Relaxed structures from a DFT study of these cases:
- tetrakis(tert-butoxo)hafnium adsorbed on amorphous Al2O3 with 7.2 F per nm²
- the reaction Hf(OtBu)4 → Hf(OtBu)3* + OtBu* (Hf(OtBu)4 = tetrakis(tert-butoxo)hafnium) on amorphous Al2O3 with 7.2 F per nm²

They can include metastable forms and reference structures, such as a clean host or a free molecule. Learned potentials proposed many of the starting structures, and made any amorphous part.

A slab (Al72C16F16H48HfO110), relaxed in r2SCAN+rVV10 with the first 104 atoms held:
263
Lattice="14.9465 0 0 -0.4733 14.8365 0 0 0 35" pbc="T T F"
H 10.179 3.767 6
H 2.469 11.185 6
H 1.038 0.044 6.198
H 8.275 7.462 6.198
H 3.041 3.541 6.731
H 10.277 10.959 6.731
O 0.355 0.411 6.761
O 10.582 3.503 6.828
O 7.592 7.829 6.761
O 2.872 10.921 6.828
H 12.92 3.476 7.071
H 5.21 10.894 7.071
O 3.419 3.941 7.52
O 10.655 11.36 7.52
H 5.532 0.909 7.611
H 12.769 8.327 7.611
O 12.959 4.206 7.703
H 6.51 6.627 7.696
O 5.249 11.624 7.703
H 13.746 14.045 7.696
O 0.908 3.279 7.923
O 9.609 5.759 7.856
O 8.144 10.697 7.923
O 1.899 13.177 7.856
O 2.869 1.349 8.008
O 5.553 1.782 8.013
O 10.106 8.767 8.008
O 12.79 9.2 8.013
O 9.796 0.95 8.106
Al 0.861 1.464 8.097
Al 9.611 2.621 8.104
O 7.967 3.343 8.13
Al 11.228 4.802 8.081
O 2.086 8.368 8.106
Al 8.097 8.882 8.097
Al 1.901 10.039 8.104
O 0.257 10.761 8.13
Al 3.518 12.22 8.081
O 6.422 5.827 8.281
O 13.659 13.245 8.281
Al 8.092 5.105 8.485
Al 0.382 12.523 8.485
Al 4.02 2.601 8.626
O 11.853 6.381 8.639
Al 11.257 10.019 8.626
O 4.143 13.8 8.639
O 14.058 1.818 8.656
O 6.348 9.236 8.656
Al 2.06 4.405 8.78
Al 10.14 7.227 8.85
Al 9.296 11.824 8.78
Al 2.43 14.646 8.85
Al 14.329 3.702 8.858
Al 6.62 11.12 8.858
O 3.364 5.818 9.201
O 10.6 13.236 9.201
Al 6.812 2.434 9.336
O 10.482 3.667 9.326
Al 14.048 9.853 9.336
O 2.772 11.086 9.326
Al 10.332 0.011 9.432
O 1.192 0.202 9.424
Al 2.622 7.429 9.432
O 8.428 7.62 9.424
O 5.396 3.583 9.509
O 0.506 5.039 9.528
Al 5.085 5.312 9.5
O 12.633 11.001 9.509
O 7.743 12.458 9.528
Al 12.322 12.73 9.5
O 2.82 3.28 9.972
O 10.057 10.698 9.972
Al 12.64 7.015 10.114
Al 4.93 14.433 10.114
O 6.635 0.832 10.174
Al 13.199 1.684 10.16
O 8.344 5.219 10.245
O 13.872 8.251 10.174
Al 5.489 9.102 10.16
O 0.634 12.638 10.245
O 11.574 0.961 10.329
O 3.864 8.38 10.329
O 13.266 3.426 10.36
O 5.556 10.844 10.36
O 3.74 0.205 10.503
O 10.977 7.623 10.503
O 8.234 2.634 10.619
O 0.524 10.052 10.619
Al 7.493 6.852 10.739
O 1.411 7.275 10.674
Al -0.216 14.27 10.739
O 8.648 14.694 10.674
Al 9.451 3.925 10.782
Al 1.741 11.344 10.782
O 5.783 6.028 10.955
O 13.02 13.446 10.955
O 13.334 5.786 11.122
O 5.624 13.205 11.122
Al 0.322 5.853 11.183
Al 7.559 13.271 11.183
O 14.385 0.993 11.252
O 6.675 8.411 11.252
Al 7.978 1.094 11.604
Al 0.268 8.512 11.604
Al 2.577 3.521 11.68
Al 12.536 4.35 11.697
Al 9.859 10.992 11.666
Al 4.822 11.758 11.671
O 10.815 4.496 11.813
O 3.049 11.772 11.879
Al 2.847 0.278 12.027
Al 11.05 0.898 12.032
Al 10.097 7.746 12.035
Al 3.364 8.329 12.052
O 1.053 4.423 12.194
O 8.537 6.896 12.228
O 8.333 11.874 12.189
O 0.795 14.307 12.237
O 9.568 1.665 12.478
O 2.603 1.954 12.48
O 1.869 9.121 12.512
O 9.887 9.446 12.514
O -0.012 7.122 12.647
O 11.21 11.663 12.626
O 7.185 14.531 12.63
O 12.323 1.982 12.683
O 3.869 4.202 12.697
F 8.677 4.259 12.684
Al 5.111 5.608 12.688
O 4.707 9.312 12.724
Al 12.406 13.095 12.686
Al 13.956 1.231 12.913
O 3.72 6.857 12.99
Al 6.383 8.536 12.958
O 10.934 14.285 13.001
O 11.123 6.857 13.119
O 3.381 14.142 13.089
O 13.857 12.143 13.33
O 5.129 1.753 13.353
O 6.417 4.538 13.358
O 12.524 9.278 13.404
O 12.7 4.541 13.501
Al 7.809 5.733 13.476
O 4.994 11.923 13.487
O 6.325 6.898 13.559
O 13.418 14.476 13.587
Al 10.683 5.116 13.71
Al 3.121 12.36 13.675
Al 0.046 13.605 13.749
F 1.354 12.336 13.843
Al 0.625 3.865 13.924
Al 10.974 10.218 13.877
Al 7.91 11.359 13.91
O 14.37 2.545 13.969
Al 3.59 2.711 13.972
Al 6.214 2.951 14.018
O 6.756 9.963 13.953
Al 13.586 10.553 14.04
Al 9.358 2.191 14.144
Al 1.712 9.567 14.243
Al 4.658 0.288 14.338
O 7.638 2.025 14.312
Al 12.429 2.885 14.344
Al 4.838 10.2 14.34
O 10.645 3.33 14.431
Al 0.208 7.078 14.385
Al 11.966 7.743 14.416
Al 7.361 14.65 14.377
O 0.051 9.74 14.481
O 3.083 10.612 14.479
O 1.957 3.066 14.703
O 9.085 5.618 14.699
Al 3.414 7.143 14.721
O 7.273 12.78 14.743
Al 10.649 14.636 14.733
O 0.074 5.305 14.764
O 9.364 10.825 14.753
O 9.492 0.447 14.862
O 1.8 7.828 14.864
F 4.912 3.424 15.131
Al 13.193 5.398 15.093
O 13.532 7.204 15.064
O 10.808 8.845 15.146
F 12.219 11.071 15.054
Al 5.464 12.801 15.081
O 0.894 14.498 15.107
O 5.699 14.581 15.066
O 3.487 1.247 15.18
F 12.089 1.231 15.162
F 4.482 8.499 15.196
O 11.471 5.884 15.33
O 3.609 13.158 15.319
Al 1.783 1.42 15.579
F 3.588 5.76 15.577
F 11.058 13.389 15.719
F 13.012 3.773 15.839
F 5.36 11.172 15.841
H 6.116 5.661 15.946
Al 9.443 9.515 15.943
H 7.789 3.794 16.071
F 8.135 8.401 16.076
Al 2.049 13.533 16.176
Al 9.888 5.715 16.337
F 1.292 12.102 16.561
F 0.838 1.804 16.875
H 9.095 12.311 16.862
C 5.965 5.612 17.025
C 7.537 3.687 17.128
H 6.671 3.027 17.214
F 10.375 4.37 17.218
H 5.095 4.987 17.211
F 10.267 7.258 17.171
H 11.423 11.447 17.161
O 8.292 5.977 17.436
H 5.756 6.62 17.383
F 2.348 14.578 17.433
H 8.394 3.239 17.629
C 7.195 5.051 17.702
O 9.364 9.772 17.697
C 8.887 12.126 17.916
H 7.827 11.892 18.042
H 4.212 8.248 18.124
C 11.222 11.231 18.209
Hf 8.489 7.856 18.292
H 5.29 10.519 18.265
C 9.744 10.989 18.45
H 11.804 10.36 18.516
H 9.107 13.045 18.464
H 11.558 12.094 18.787
O 6.758 8.427 18.865
C 7.005 4.938 19.208
H 11.917 7.087 19.172
C 4.403 8.094 19.188
C 5.434 10.362 19.334
H 6.167 4.272 19.425
H 4.535 7.026 19.367
C 5.637 8.878 19.621
H 7.903 4.535 19.673
H 10.441 5.069 19.699
H 6.781 5.91 19.654
H 3.528 8.432 19.746
H 6.299 10.94 19.663
O 9.4 7.473 19.911
H 4.554 10.737 19.86
C 9.457 10.736 19.916
H 8.41 10.47 20.071
C 11.78 7.443 20.194
H 11.831 8.533 20.193
H 10.078 9.93 20.303
H 9.667 11.641 20.487
C 10.375 5.442 20.723
C 10.441 6.964 20.746
H 12.6 7.065 20.807
C 5.937 8.641 21.098
H 9.44 5.099 21.168
H 11.201 5.02 21.299
H 6.087 7.577 21.29
H 6.845 9.171 21.391
H 5.113 8.992 21.721
C 10.204 7.495 22.155
H 10.254 8.585 22.173
H 9.219 7.188 22.51
H 10.958 7.105 22.842

A slab (Al72C16F16H48HfO110), relaxed in r2SCAN+rVV10 with the first 104 atoms held:
263
Lattice="14.9465 0 0 -0.4733 14.8365 0 0 0 35" pbc="T T F"
H 10.179 3.767 6
H 2.469 11.185 6
H 1.038 0.044 6.198
H 8.275 7.462 6.198
H 3.041 3.541 6.731
H 10.277 10.959 6.731
O 0.355 0.411 6.761
O 10.582 3.503 6.828
O 7.592 7.829 6.761
O 2.872 10.921 6.828
H 12.92 3.476 7.071
H 5.21 10.894 7.071
O 3.419 3.941 7.52
O 10.655 11.36 7.52
H 5.532 0.909 7.611
H 12.769 8.327 7.611
O 12.959 4.206 7.703
H 6.51 6.627 7.696
O 5.249 11.624 7.703
H 13.746 14.045 7.696
O 0.908 3.279 7.923
O 9.609 5.759 7.856
O 8.144 10.697 7.923
O 1.899 13.177 7.856
O 2.869 1.349 8.008
O 5.553 1.782 8.013
O 10.106 8.767 8.008
O 12.79 9.2 8.013
O 9.796 0.95 8.106
Al 0.861 1.464 8.097
Al 9.611 2.621 8.104
O 7.967 3.343 8.13
Al 11.228 4.802 8.081
O 2.086 8.368 8.106
Al 8.097 8.882 8.097
Al 1.901 10.039 8.104
O 0.257 10.761 8.13
Al 3.518 12.22 8.081
O 6.422 5.827 8.281
O 13.659 13.245 8.281
Al 8.092 5.105 8.485
Al 0.382 12.523 8.485
Al 4.02 2.601 8.626
O 11.853 6.381 8.639
Al 11.257 10.019 8.626
O 4.143 13.8 8.639
O 14.058 1.818 8.656
O 6.348 9.236 8.656
Al 2.06 4.405 8.78
Al 10.14 7.227 8.85
Al 9.296 11.824 8.78
Al 2.43 14.646 8.85
Al 14.329 3.702 8.858
Al 6.62 11.12 8.858
O 3.364 5.818 9.201
O 10.6 13.236 9.201
Al 6.812 2.434 9.336
O 10.482 3.667 9.326
Al 14.048 9.853 9.336
O 2.772 11.086 9.326
Al 10.332 0.011 9.432
O 1.192 0.202 9.424
Al 2.622 7.429 9.432
O 8.428 7.62 9.424
O 5.396 3.583 9.509
O 0.506 5.039 9.528
Al 5.085 5.312 9.5
O 12.633 11.001 9.509
O 7.743 12.458 9.528
Al 12.322 12.73 9.5
O 2.82 3.28 9.972
O 10.057 10.698 9.972
Al 12.64 7.015 10.114
Al 4.93 14.433 10.114
O 6.635 0.832 10.174
Al 13.199 1.684 10.16
O 8.344 5.219 10.245
O 13.872 8.251 10.174
Al 5.489 9.102 10.16
O 0.634 12.638 10.245
O 11.574 0.961 10.329
O 3.864 8.38 10.329
O 13.266 3.426 10.36
O 5.556 10.844 10.36
O 3.74 0.205 10.503
O 10.977 7.623 10.503
O 8.234 2.634 10.619
O 0.524 10.052 10.619
Al 7.493 6.852 10.739
O 1.411 7.275 10.674
Al -0.216 14.27 10.739
O 8.648 14.694 10.674
Al 9.451 3.925 10.782
Al 1.741 11.344 10.782
O 5.783 6.028 10.955
O 13.02 13.446 10.955
O 13.334 5.786 11.122
O 5.624 13.205 11.122
Al 0.322 5.853 11.183
Al 7.559 13.271 11.183
O 14.385 0.993 11.252
O 6.675 8.411 11.252
Al 7.978 1.094 11.604
Al 0.268 8.512 11.604
Al 2.622 3.571 11.66
Al 12.526 4.325 11.688
Al 9.874 10.987 11.685
Al 4.791 11.758 11.714
O 10.745 4.416 11.881
O 2.998 11.842 11.914
Al 2.849 0.31 12.04
Al 11.041 0.943 12.043
Al 10.117 7.726 12.046
Al 3.324 8.378 12.047
O 1.108 4.425 12.231
O 8.533 6.918 12.227
O 8.343 11.872 12.221
O 0.814 14.326 12.194
O 9.542 1.734 12.517
O 2.741 2.026 12.498
O 1.819 9.133 12.546
O 9.993 9.417 12.468
O 7.222 14.535 12.64
O 12.369 2.002 12.663
O 3.944 4.296 12.653
Al 5.176 5.729 12.695
O -0.011 7.104 12.651
O 4.631 9.427 12.671
O 11.215 11.675 12.655
Al 12.412 13.09 12.669
Al 14.031 1.213 12.938
Al 6.269 8.685 12.905
O 3.701 6.91 12.984
O 10.878 14.299 12.951
O 11.191 6.808 13.104
O 3.431 14.26 13.108
O 12.657 9.343 13.311
O 13.922 12.182 13.305
O 6.586 4.765 13.402
O 5.224 1.923 13.519
O 12.691 4.55 13.503
O 4.99 11.959 13.495
O 13.321 14.453 13.538
O 6.197 7.096 13.578
Al 10.844 5.012 13.691
Al 7.782 6.259 13.759
Al 3.165 12.492 13.813
Al 0.051 13.732 13.765
Al 3.728 2.92 13.878
F 9.07 4.989 13.882
O 6.704 9.995 13.943
Al 10.973 10.234 13.934
O 14.391 2.588 13.965
Al 0.726 3.813 13.976
Al 7.93 11.285 13.976
Al 13.645 10.631 14.053
F 1.403 12.602 14.12
Al 6.335 3.199 14.161
Al 12.127 7.872 14.204
Al 4.841 0.319 14.295
Al 9.405 2.168 14.257
Al 12.5 2.827 14.348
Al 1.704 9.606 14.282
Al 0.246 7.008 14.387
Al 4.812 10.329 14.357
Al 7.498 14.432 14.367
O 10.754 3.246 14.469
O 3.037 10.696 14.523
O 7.766 2.423 14.554
O 0.076 9.846 14.637
Al 3.455 7.22 14.73
O 9.331 10.539 14.68
Al 10.68 14.594 14.692
O 1.064 0.23 14.754
O 9.515 0.419 14.849
O 2.135 3.021 14.77
O 0.096 5.247 14.793
O 1.795 7.82 14.868
O 7.359 12.705 14.861
O 13.518 7.137 15.013
O 8.693 7.183 15.033
F 12.24 11.054 15.046
O 5.89 14.663 15.006
F 12.147 1.169 15.145
F 4.898 3.637 15.136
Al 13.164 5.378 15.108
O 10.933 8.772 15.076
F 4.444 8.612 15.162
O 3.83 13.266 15.346
O 11.337 5.741 15.367
Al 5.602 12.874 15.489
O 3.743 0.915 15.582
Al 2.002 1.355 15.591
F 3.801 5.891 15.621
F 10.984 13.28 15.617
Al 9.243 8.884 15.66
F 13.039 3.762 15.86
F 5.376 11.132 15.878
Al 9.81 6.257 16.14
H 14.447 13.573 16.464
F 8.064 9.404 16.71
F 9.024 4.959 16.798
H 12.994 12.576 16.752
Al 3.65 14.338 16.827
H 6.14 1.631 16.863
F 9.984 7.64 17.132
H 13.702 0.777 17.209
F 1.62 1.504 17.249
C 13.905 12.971 17.2
F 5.273 13.47 17.202
H 4.166 3.118 17.419
F 2.124 13.724 17.358
H 14.55 12.143 17.506
H 11.749 14.699 17.596
C 6.322 1.534 17.936
C 13.185 0.203 17.982
H 6.84 0.592 18.118
H 6.979 2.354 18.229
O 4.106 0.565 18.273
C 13.572 13.852 18.404
C 4.355 2.966 18.482
C 5.022 1.617 18.722
H 13.009 0.857 18.838
H 5.01 3.769 18.825
H 3.348 11.752 18.888
O -0.177 14.359 18.941
H 3.414 3.032 19.026
Hf 2.082 0.183 19.143
H 11.92 12.635 19.103
C 12.863 13.035 19.481
H 1.029 11.505 19.789
H 13.493 12.204 19.799
C 3.743 11.858 19.902
H 4.612 12.518 19.868
C 5.289 1.381 20.202
H 14.552 3.083 20.185
H 4.068 10.874 20.246
O 1.86 1.727 20.271
O 2.334 13.726 20.349
H 12.655 13.663 20.349
H 5.723 0.392 20.354
H 5.986 2.132 20.579
H 1.759 4.343 20.583
H 4.364 1.447 20.777
C 1.419 11.572 20.806
C 2.673 12.44 20.824
H 14.278 1.53 20.99
C 14.72 2.522 21.107
H 1.635 10.563 21.167
C 1.27 2.393 21.373
H 0.648 12.013 21.44
C 1.919 3.767 21.497
H 2.995 3.665 21.655
H 14.217 3.037 21.927
C 3.209 12.592 22.244
H 4.087 13.24 22.244
H 1.498 4.324 22.336
H 1.079 0.57 22.513
C 1.523 1.56 22.627
H 3.491 11.623 22.662
H 2.596 1.435 22.787
H 2.449 13.042 22.884
H 1.092 2.039 23.509

A slab (Al72C16F16H48HfO110), relaxed in r2SCAN+rVV10 with the first 104 atoms held:
263
Lattice="14.9465 0 0 -0.4733 14.8365 0 0 0 35" pbc="T T F"
H 10.179 3.767 6
H 2.469 11.185 6
H 1.038 0.044 6.198
H 8.275 7.462 6.198
H 3.041 3.541 6.731
H 10.277 10.959 6.731
O 0.355 0.411 6.761
O 10.582 3.503 6.828
O 7.592 7.829 6.761
O 2.872 10.921 6.828
H 12.92 3.476 7.071
H 5.21 10.894 7.071
O 3.419 3.941 7.52
O 10.655 11.36 7.52
H 5.532 0.909 7.611
H 12.769 8.327 7.611
O 12.959 4.206 7.703
H 6.51 6.627 7.696
O 5.249 11.624 7.703
H 13.746 14.045 7.696
O 0.908 3.279 7.923
O 9.609 5.759 7.856
O 8.144 10.697 7.923
O 1.899 13.177 7.856
O 2.869 1.349 8.008
O 5.553 1.782 8.013
O 10.106 8.767 8.008
O 12.79 9.2 8.013
O 9.796 0.95 8.106
Al 0.861 1.464 8.097
Al 9.611 2.621 8.104
O 7.967 3.343 8.13
Al 11.228 4.802 8.081
O 2.086 8.368 8.106
Al 8.097 8.882 8.097
Al 1.901 10.039 8.104
O 0.257 10.761 8.13
Al 3.518 12.22 8.081
O 6.422 5.827 8.281
O 13.659 13.245 8.281
Al 8.092 5.105 8.485
Al 0.382 12.523 8.485
Al 4.02 2.601 8.626
O 11.853 6.381 8.639
Al 11.257 10.019 8.626
O 4.143 13.8 8.639
O 14.058 1.818 8.656
O 6.348 9.236 8.656
Al 2.06 4.405 8.78
Al 10.14 7.227 8.85
Al 9.296 11.824 8.78
Al 2.43 14.646 8.85
Al 14.329 3.702 8.858
Al 6.62 11.12 8.858
O 3.364 5.818 9.201
O 10.6 13.236 9.201
Al 6.812 2.434 9.336
O 10.482 3.667 9.326
Al 14.048 9.853 9.336
O 2.772 11.086 9.326
Al 10.332 0.011 9.432
O 1.192 0.202 9.424
Al 2.622 7.429 9.432
O 8.428 7.62 9.424
O 5.396 3.583 9.509
O 0.506 5.039 9.528
Al 5.085 5.312 9.5
O 12.633 11.001 9.509
O 7.743 12.458 9.528
Al 12.322 12.73 9.5
O 2.82 3.28 9.972
O 10.057 10.698 9.972
Al 12.64 7.015 10.114
Al 4.93 14.433 10.114
O 6.635 0.832 10.174
Al 13.199 1.684 10.16
O 8.344 5.219 10.245
O 13.872 8.251 10.174
Al 5.489 9.102 10.16
O 0.634 12.638 10.245
O 11.574 0.961 10.329
O 3.864 8.38 10.329
O 13.266 3.426 10.36
O 5.556 10.844 10.36
O 3.74 0.205 10.503
O 10.977 7.623 10.503
O 8.234 2.634 10.619
O 0.524 10.052 10.619
Al 7.493 6.852 10.739
O 1.411 7.275 10.674
Al -0.216 14.27 10.739
O 8.648 14.694 10.674
Al 9.451 3.925 10.782
Al 1.741 11.344 10.782
O 5.783 6.028 10.955
O 13.02 13.446 10.955
O 13.334 5.786 11.122
O 5.624 13.205 11.122
Al 0.322 5.853 11.183
Al 7.559 13.271 11.183
O 14.385 0.993 11.252
O 6.675 8.411 11.252
Al 7.978 1.094 11.604
Al 0.268 8.512 11.604
Al 2.607 3.554 11.679
Al 12.495 4.346 11.717
Al 9.868 10.987 11.664
Al 4.817 11.748 11.683
O 10.723 4.443 11.889
O 3.035 11.81 11.889
Al 2.869 0.306 12.037
Al 11.059 0.914 12.042
Al 3.329 8.356 12.047
Al 10.107 7.708 12.086
O 1.09 4.448 12.211
O 8.346 11.856 12.21
O 0.822 14.331 12.224
O 8.508 6.932 12.251
O 9.572 1.697 12.492
O 2.678 1.99 12.476
O 1.832 9.143 12.531
O 9.961 9.437 12.522
Al 5.129 5.661 12.649
O -0.017 7.116 12.635
O 11.232 11.683 12.591
O 7.211 14.524 12.637
O 12.345 1.983 12.675
O 3.937 4.24 12.666
O 4.666 9.399 12.684
Al 12.428 13.112 12.675
Al 13.98 1.238 12.906
Al 6.317 8.615 12.928
O 3.63 6.869 12.957
O 10.944 14.291 12.996
O 3.438 14.194 13.1
O 6.614 4.674 13.236
O 5.275 1.857 13.261
O 11.114 6.853 13.266
O 12.632 9.358 13.307
O 13.919 12.186 13.281
O 12.66 4.539 13.521
O 6.094 7.001 13.485
O 4.987 11.951 13.501
O 13.43 14.49 13.588
Al 7.698 6.119 13.709
Al 3.134 12.401 13.694
Al 0.078 13.667 13.744
Al 11.033 10.264 13.834
O 14.415 2.558 13.928
Al 3.678 2.783 13.939
Al 6.334 3.1 13.923
F 9.09 4.95 13.865
Al 10.876 5.052 13.88
F 1.377 12.41 13.931
Al 0.672 3.861 13.954
O 6.744 9.976 13.964
Al 13.661 10.63 14.035
Al 7.968 11.301 13.958
Al 4.808 0.406 14.229
Al 9.42 2.143 14.206
O 7.718 2.199 14.342
Al 12.515 2.878 14.343
Al 12.123 7.898 14.292
Al 1.71 9.562 14.277
Al 0.222 7.003 14.358
Al 4.814 10.231 14.361
Al 7.438 14.512 14.376
O 10.736 3.221 14.542
O 3.062 10.642 14.484
O 0.083 9.841 14.606
O 2.057 3.119 14.706
Al 3.447 7.16 14.704
Al 10.696 14.606 14.742
O 0.091 5.278 14.815
O 9.463 10.828 14.767
O 7.294 12.722 14.771
O 9.513 0.399 14.862
O 1.796 7.8 14.858
F 5.034 3.559 15.034
O 13.537 7.201 15.005
F 12.268 11.147 14.993
O 5.766 14.585 15.026
O 3.641 1.337 15.104
Al 5.459 12.809 15.098
O 0.952 14.598 15.051
F 12.166 1.167 15.163
O 8.109 6.914 15.154
F 4.456 8.564 15.161
O 11.036 8.923 15.2
O 3.628 13.17 15.359
Al 13.303 5.446 15.549
O 11.434 5.657 15.593
F 3.837 5.866 15.631
Al 1.953 1.458 15.673
F 11.062 13.347 15.717
F 13.105 3.643 15.847
F 5.349 11.186 15.854
H 8.365 3.857 16.029
Al 2.087 13.662 16.138
Al 9.993 9.883 16.193
H 6.411 5.262 16.6
F 0.83 1.989 16.785
Al 8.031 7.192 16.795
F 1.342 12.35 16.811
H 1.157 5.846 16.886
F 8.94 8.722 16.936
H -0.086 8.016 17.007
C 8.511 3.545 17.062
F 2.728 0.182 17.164
H 7.931 2.636 17.237
H 9.564 3.315 17.215
O 13.297 5.783 17.348
F 10.487 10.757 17.496
C 6.571 4.948 17.637
O 8.908 5.846 17.635
F 6.68 7.75 17.588
H 13.012 2.095 17.656
Hf 11.157 5.667 17.667
H 6.019 4.014 17.753
H 0.574 4.437 17.774
C 0.738 5.516 17.834
H 10.643 1.507 17.861
C 8.038 4.673 17.955
C 14.543 7.758 18.017
C 14.402 6.253 18.202
H 13.592 8.256 18.209
H 6.131 5.692 18.296
O 11.293 4.011 18.589
H 1.488 5.706 18.604
C 13.068 2.37 18.707
H 0.342 8.15 18.711
H 13.803 3.166 18.798
O 11.083 7.213 18.806
C 10.691 1.695 18.935
C 11.706 2.793 19.24
H 9.398 9.332 19.204
H 13.431 1.504 19.264
H 9.695 1.953 19.295
H 11.004 0.769 19.42
C 8.174 4.392 19.44
H 11.841 9.646 19.475
C 14.054 5.933 19.646
H 8.629 7.785 19.631
H 7.574 3.52 19.709
H 9.209 4.199 19.711
H 14.04 4.857 19.813
H 13.084 6.347 19.905
C 9.382 8.519 19.925
H 7.807 5.247 20.011
C 10.757 7.872 20.046
H -0.146 6.371 20.309
C 11.808 8.943 20.309
H 12.797 8.505 20.448
C 11.754 3.064 20.74
H 9.089 8.93 20.892
H 12.47 3.854 20.967
H 9.981 6.068 20.952
H 10.774 3.371 21.11
C 10.727 6.835 21.166
H 11.552 9.498 21.214
H 12.055 2.162 21.275
H 11.693 6.348 21.298
H 10.461 7.314 22.11
